detailed balance with unit sticking on RPBE//rev-vdW-DF2 predicts that MoF6 on tetragonal MoSi2(112) with Si termination (remark: the same calculation in rev-vdW-DF2 missed its lab check on binding energies) has a log10 of the desorption rate constant in s⁻¹ (200 °C) of -4.9, a log10 of the desorption rate constant in s⁻¹ (300 °C) of -1.5 and a log10 of the desorption rate constant in s⁻¹ (400 °C) of 0.8.